First-principles data

formula & symmetry & case & theory & result \\
\hline
barium iridium nickel silicide BaIrNiSi₂ & I4̄m2, #119 & (100)-oriented surface, 4.0 Å slab & GGA-PBEsol & surface energy 1.36 J/m2 \\
intermetallic Sr₂Au₃Ga₄Bi & P4̄m2, #115 & neutral V_Ga (site 2 of 3), 30-atom cell, μi = μi(pure element) & MACE-MPA-0 (machine-learned potential) & formation energy 1.04 eV \\